{"formula": "hydroxylated α-cristobalite SiO2(101) (single silanols, 4.9 OH/nm²)", "case": "band of the rock of CH3 bonded to Si (the highest in wavenumber of 3 such; 3 modes per cell) at the reacting site before the step O-SiMe3* + WF6 → O-WF5* + SiMe3F (earlier: SiMe3(NMe2) binds at O-H and loses NMe2 as HNMe2), 1.6 nm² cell", "xc": "r²SCAN+rVV10", "contribution of the assigned motion to the band [%]": 68}